Computed values

Compound, Case, Functional, Remark, "Formation energy E_f at the most favorable site for charge -1, with the -1 state restricted to the hydride [eV]"
interstitial H in amorphous InGaZnO4 of low density (4.75 g/cm³), "168-atom sample no. 7, Fermi level at the conduction band minimum, against ½H2", HISS, a learned potential made the glass; not checked against measurements, -0.17